First-principles data

With r2SCAN, we obtain for rhombohedral magnesium aluminum tin oxide (MgAl2SnO6) (No. 146) an Al 3p PDOS per atom integrated over occupied states of 0.7, a barycentre of the filled part of the Al 3p band referenced to the valence band edge E_v of -3.54 eV, a Sn 5s PDOS per atom integrated over occupied states of 0.6, a barycentre of the filled part of the Sn 5s band referenced to the valence band edge E_v of -6.12 eV, a Sn 5p PDOS per atom integrated over occupied states of 0.9 and a barycentre of the filled part of the Sn 5p band referenced to the valence band edge E_v of -3.61 eV.

Calculations on triclinic C10H14B2CdCl4N2O4 (No. 2) with r2SCAN+rVV10 yield a B 2p PDOS per atom integrated over occupied states of 1.3, a barycentre of the filled part of the B 2p band referenced to the valence band edge E_v of -5.05 eV, a C 2p PDOS per atom integrated over occupied states of 2.8, a barycentre of the filled part of the C 2p band referenced to the valence band edge E_v of -4.99 eV, an O 2p PDOS per atom integrated over occupied states of 4.9 and a barycentre of the filled part of the O 2p band referenced to the valence band edge E_v of -4.20 eV.

With r2SCAN, we obtain for LaAgZn2 (Cmcm) a Zn 3d PDOS per atom integrated over occupied states of 10 and a band center ε_3d − E_F of occupied Zn states of -7.37 eV.

With r2SCAN, we obtain for monoclinic La-Fe-Al compound La3Fe4Al2 (No. 12) a La 5d PDOS per atom integrated over occupied states of 2.3, a band center ε_5d − E_F of occupied La states of -1.76 eV, a La 4f PDOS per atom integrated over occupied states of 0.2, a band center ε_4f − E_F of occupied La states of -1.26 eV, a Fe 3d PDOS per atom integrated over occupied states of 6.7 and a band center ε_3d − E_F of occupied Fe states of -2.40 eV.

Calculations on monoclinic Ag3RuBr2F6 (No. 12) with r2SCAN yield an Ag 4d PDOS per atom integrated over occupied states of 9.9, a barycentre of the filled part of the Ag 4d band referenced to the valence band edge E_v of -2.13 eV, a Ru 4d PDOS per atom integrated over occupied states of 5.3, a barycentre of the filled part of the Ru 4d band referenced to the valence band edge E_v of -5.52 eV, a Br 4p PDOS per atom integrated over occupied states of 5.5 and a barycentre of the filled part of the Br 4p band referenced to the valence band edge E_v of -2.60 eV.

With r2SCAN, we obtain for Sc4Rh3Au (P4/mmm) a Sc 3d PDOS per atom integrated over occupied states of 1.8, a band center ε_3d − E_F of occupied Sc states of -2.55 eV, a Rh 4d PDOS per atom integrated over occupied states of 8.4, a band center ε_4d − E_F of occupied Rh states of -2.85 eV, an Au 5d PDOS per atom integrated over occupied states of 9.6 and a band center ε_5d − E_F of occupied Au states of -5.34 eV.

With r2SCAN, we obtain for Fe2Pd3Cu (P4/mmm) a Fe 3d PDOS per atom integrated over occupied states of 6.5, a band center ε_3d − E_F of occupied Fe states of -3.31 eV, a Pd 4d PDOS per atom integrated over occupied states of 9.4, a band center ε_4d − E_F of occupied Pd states of -3.27 eV, a Cu 3d PDOS per atom integrated over occupied states of 9.8 and a band center ε_3d − E_F of occupied Cu states of -2.24 eV.

With r2SCAN+rVV10, we obtain for rhombohedral cesium lithium indium chloride (CsLiIn2Cl8) (No. 148) a Cs 5p PDOS per atom integrated over occupied states of 6.0, a barycentre of the filled part of the Cs 5p band referenced to the valence band edge E_v of -5.68 eV, an In 5s PDOS per atom integrated over occupied states of 0.8, a barycentre of the filled part of the In 5s band referenced to the valence band edge E_v of -5.88 eV, an In 5p PDOS per atom integrated over occupied states of 1.4 and a Cl 3p PDOS per atom integrated over occupied states of 5.5.